Computed values

La2NiTiO6 [P-1]
functional: r2SCAN
ΔE$_{f}$: -3.19 eV per atom

anhydrous sodium tetraborate [I4$_{1}$cd]
functional: r2SCAN
calculated density: 2.58 g/cc
decomposition energy ΔE$_{d}$ (compound minus competing phases): -3 meV/atom
cohesive energy: 6.13 eV per atom
lab value: Na2B4O7 (amorphous): density = 2.4 g/cm³

Sc$_{4}$TiTaMo$_{4}$C$_{10}$ [R-3m]
functional: r²SCAN with the coupling to phonons
electronic heat capacity coefficient γ$_{el}$ (r2SCAN functional): 52.95 mJ/(mol K²)

CuGaGeSiP4 [I-4], (103) surface
functional: r2SCAN
specific surface energy: 1.01 J/m²

Sc$_{3}$Zr$_{5}$N$_{8}$ [R-3m]
functional: isotropic Eliashberg theory in r²SCAN
isotropic Migdal–Eliashberg critical temperature: 7.1 K

InGa$_{2}$N$_{3}$ [Cc]
functional: r²SCANh
calculated electronic band gap: 2.04 eV

chalcopyrite-type BeSiP$_{2}$, temperature: 300
functional: r2SCAN
κ$_{L}$,c(300 K) from DFT (r2SCAN) + phonon BTE: 131.36 W m⁻¹ K⁻¹

Ba$_{2}$GeS$_{4}$ [Pnma]
functional: r2SCAN
calculated density: 4.10 g/cc
decomposition energy ΔE$_{d}$ (compound minus competing phases): 18 meV/atom
cohesive energy: 4.52 eV per atom
lab value: density = 4.19 g/cm³ (orthorhombic, calculated from X-ray cell)

Mn$_{5}$FeGa$_{2}$ [P-4m2]
functional: r2SCAN
shear modulus: 57 GPa
Young's modulus E: 145 GPa

Sr4PtAs2 [I-42d]
functional: HSE06
ΔE$_{f}$: -1.11 eV per atom

cubic germanium(II) telluride, (1 1 1) surface plane
functional: r2SCAN
remark: perhaps lowered by a distortion
specific surface energy: 0.23 J/m²

AgS [F-43m], (2 1 0) surface plane
functional: r2SCAN
specific surface energy: 0.13 J/m²